Simulation summary

- Cr1 Ge2 O8 V1 [Imm2]: LAK (remark: doubtful: it includes the strain energy of another functional's geometry) energy of mixing from CrGeO4 and VGeO4 in the I41md structure 1.309 meV/atom